Calculated properties

BEEF-vdW on rev-vdW-DF2 geometries gives an ordered monolayer of the thiol C6H6S (R-SH → RS* + ½ H2, R = phenyl) on pristine Cu(100) (5.26 molecules/nm², 2 per cell) (remark: this kind of calculation missed its lab check; without the metal adatoms that real thiolates bind; such changes were mostly too negative) a WF shift vs. uncoated substrate of -1.44 eV.
rev-vdW-DF2 gives an ordered monolayer of the thiol C11H22S (R-SH → RS* + ½ H2, R = undec-10-enyl) on pristine Ru(0001) (5.29 molecules/nm², 1 per cell) (remark: this kind of calculation missed its lab check; such changes were mostly too negative) a WF shift vs. uncoated substrate of -2.07 eV.